Computed values

According to r2SCAN+rVV10, an isolated Zn adatom on Au(100) has an adatom–Au bond length (shortest) at the lowest-barrier diffusion transition state of 2.48 Å, an adatom height at the transition state of the easiest hop, relative to the clean surface's outermost atom of 1.95 Å, a Bader charge at the transition state of the lowest-barrier hop of 0.38 e and an abs(μ_spin) on the adatom (Hirshfeld, easiest-hop saddle) of 0.00 Bohr magnetons.